Computed values

When gaseous Mo(PF3) (name: (trifluorophosphine)molybdenum) is calculated with ωB97X-D3(BJ) (remark: a ground state's spin is unsure), the vibrational zero-point energy is 0.263 eV, the harmonic frequency of the softest vibrational mode is 60 1/cm and the maximum harmonic vibrational wavenumber is 877 1/cm. We ran ωB97X-D3(BJ) on gaseous CuF(vtms) (name: fluoro(vinyltrimethylsilane)copper) and found that its vibrational zero-point energy is 4.300 eV. We ran ωB97X-D3(BJ) on gaseous Mg(NH2)(NEt2)⁺ (doublet, cation of: amido(diethylamido)magnesium) and found that its vibrational zero-point energy is 4.390 eV. When gaseous SnH2Me⁺ (singlet, cation of: dihydrido(methyl)tin) is calculated with ωB97X-D3(BJ), the vibrational zero-point energy is 1.337 eV, the harmonic frequency of the softest vibrational mode is 24 1/cm and the maximum harmonic vibrational wavenumber is 3205 1/cm. We ran ωB97X-D3(BJ) on gaseous Si(iPr)F2⁻ (singlet, anion of: difluoro(isopropyl)silicon) and found that its vibrational zero-point energy is 2.661 eV. When gaseous W(CO)2(N2)⁻ (doublet, anion of: dicarbonyl(dinitrogen)tungsten) is calculated with ωB97X-D3(BJ), the vibrational zero-point energy is 0.677 eV, the harmonic frequency of the softest vibrational mode is 89 1/cm and the maximum harmonic vibrational wavenumber is 2196 1/cm. We ran ωB97X-D3(BJ) on gaseous MoO2(OH) (name: hydroxodioxomolybdenum) and found that its vibrational zero-point energy is 0.521 eV, its harmonic frequency of the softest vibrational mode is 126 1/cm and its maximum harmonic vibrational wavenumber is 3922 1/cm. When gaseous GeF2(OH)⁻ (singlet, anion of: difluoro(hydroxo)germanium) is calculated with ωB97X-D3(BJ), the vibrational zero-point energy is 0.456 eV, the harmonic frequency of the softest vibrational mode is 142 1/cm and the maximum harmonic vibrational wavenumber is 3855 1/cm. When gaseous MgS (name: magnesium monosulfide) is calculated with ωB97X-D3(BJ), the vibrational zero-point energy is 0.035 eV and the vibrational frequency (harmonic) is 569 1/cm. We ran ωB97X-D3(BJ) on gaseous ZnMe(tBu)⁻ (doublet, anion of: (tert-butyl)(methyl)zinc) (remark: more diffuse functions might bind the anion more; the ion is at best metastable) and found that its vibrational zero-point energy is 4.180 eV. We ran ωB97X-D3(BJ) on gaseous [(CuF)2]⁻ (doublet, anion of: copper monofluoride dimer) and found that its vibrational zero-point energy is 0.103 eV. When gaseous Sn(SiH3)⁻ (triplet, anion of: (silyl)tin) is calculated with ωB97X-D3(BJ), the vibrational zero-point energy is 0.631 eV, the harmonic frequency of the softest vibrational mode is 283 1/cm and the maximum harmonic vibrational wavenumber is 2089 1/cm.